{"formula": "CdIn2Se4", "sg": "P-42m", "xc": "CHGNet 0.3.0 (machine-learned potential)", "V/N [A^3/atom]": 31.5}
{"formula": "Ni1 Pd1 Si4", "sg": "R-3m", "xc": "r²SCAN+rVV10", "V/N [A^3/atom]": 14.4}
{"formula": "Re1 Sb4", "sg": "P-1", "case": "+0.5% biaxial strain in the (100) plane", "xc": "GGA-PBEsol", "V/N [A^3/atom]": 26.2}
{"formula": "I1 La1 S4 Sc2", "sg": "P4/mmm", "xc": "GGA-PBEsol", "V/N [A^3/atom]": 29.8}